Simulation summary

SmTe2 (P4/nmm) by r2SCAN with spin–orbit coupling (remark: The undoped crystal's own electrons and holes change the coefficient by 10 μV/K or more up to 10²⁰ per cm³ at 300 K, up to 10²¹ at 600 K and up to 10²¹ at 900 K, and the second set's often at heavier doping and lower temperature too. Those values hang on the overlap, and on giving electrons and holes the same relaxation time. r2SCAN can close a real gap) -> number density of carriers of each sign without doping at 300 K 2.7e+21 cm⁻³, number density of carriers of each sign without doping at 600 K 2.7e+21 cm⁻³, number density of carriers of each sign without doping at 900 K 2.7e+21 cm⁻³
Cs3BAs2 (C2/c), at 300 K by r2SCAN+rVV10 -> frequency ω at which the normalized cumulative κ_L reaches 50% 20 cm⁻¹, frequency ω at which the normalized cumulative κ_L reaches 90% 57 cm⁻¹
LiLa(CN2)2 (P21/m) by DFT (r2SCAN) -> average second-order on-site IFC of Li atoms 62 N/m, average second-order on-site IFC of La atoms 167 N/m, average second-order on-site IFC of C atoms 866 N/m, average second-order on-site IFC of N atoms 486 N/m
Sr(ClO4)2·4H2O (P-1), electrons in the conduction band by HSE06 with spin–orbit coupling -> Seebeck coefficient (1e+18 cm⁻³ doping, 300 K) -416 μV/K, Seebeck coefficient (1e+19 cm⁻³ doping, 300 K) -224 μV/K, Seebeck coefficient (1e+20 cm⁻³ doping, 300 K) -74 μV/K